Simulation summary

* Ga$_{31}$SbO$_{48}$(01-2) surface (P1): r2SCAN E$_{surf}$ 1.24 J/m2
* chalcopyrite cadmium tin arsenide: r2SCAN net magnetic moment μ 0.00 μB/atom
* Hf$_5$ZrN$_3$ (C2/m): HSE06 calculated E$_{gap}$ 0.00 eV
* CaAuCd(210) surface (Pnma): r2SCAN E$_{surf}$ 0.71 J/m2
* TlCuHfSe$_3$ (Cmcm): r2SCAN+rVV10 bulk modulus B 46 GPa
* Ca4PtCu3 (Pmm2): r2SCAN cell volume per atom 23.4 A^3/atom
* Mg$_7$Ga (P-6m2): r2SCAN elongation of the equilibrium crystal shape 1, particle flatness (Wulff model) 1.14, percentage of total facet area from the dominant form in the equilibrium morphology 44 %, area-averaged γ of the equilibrium crystal shape (ECS) 0.65 J/m2, formation energy of a 5 nm nanoparticle 0.088 eV per atom, degree of sphericity of the equilibrium crystal habit 0.92
* Y$_5$Se$_3$ (Pnma): r2SCAN cell volume per atom 24.3 A^3/atom
* Ce$_3$HgO(221) surface (Pm-3m): r2SCAN+rVV10 electron work function 3.00 eV
* PbMn2F6 (P-31m), neutral Mn vacancy, Mn-rich: r2SCAN+U defect formation enthalpy ΔH$_f$ 4.61 eV
* Ca3Mg (P4/mmm): r2SCAN G 11 GPa, tensile modulus 27 GPa
* La3ZnSi3 (Cmcm), (011) surface: r2SCAN E$_{surf}$ 0.89 J/m2